compound, case, functional, remark, result
beta-Ga₂O₃, "substitutional Si on the Ga site complexed with substitutional Fe on the Ga site, lowest-energy structure taken separately for each charge", r²SCAN, the supercell may bias an open shell's anisotropy; not checked against measurements, "algebraically smallest eigenvalue of P_ij, the elastic dipole tensor, in the 0 charge state (positive if the crystal expands) -2.5 eV; intermediate principal elastic dipole component, charge 0 (sign convention: positive = expansive) 0.5 eV; elastic dipole tensor, max. principal value (q = 0, > 0 for expansion) 2.0 eV"
amorphous gallium-zinc oxide (1:5 Ga:Zn), "O atom (bonded to 4 Zn; 3.45 Å from the defect) at interstitial H (charge -1; as a hydroxyl; nearest metals Zn at 2.4 Å, Zn at 2.5 Å, Zn at 2.6 Å, Zn at 2.6 Å and Zn at 2.8 Å)", r²SCAN, "such values missed their lab check; a learned potential made the glass; it may ionize in a larger cell; metals trap two of the electrons, and in HSE06 such forms are almost never as stable as charge +1; includes a lasting rearrangement of the glass", C_Q(¹⁷O) -2.52 MHz; EFG asymmetry parameter η 0.80